First-principles data

LiMg14BiO16 (space group P4/mmm), (001) plane strained biaxially by +1%
functional: DFT (PBEsol)
E(ε) − E(0): 1.620 meV per atom
half-trace of the in-plane stress tensor (compression negative): 2.829 GPa

BaMg2P2 (space group P-3m1), +1.5% biaxial strain in the (0001) plane
functional: DFT-LDA
effective mass of electrons: 0.38 m0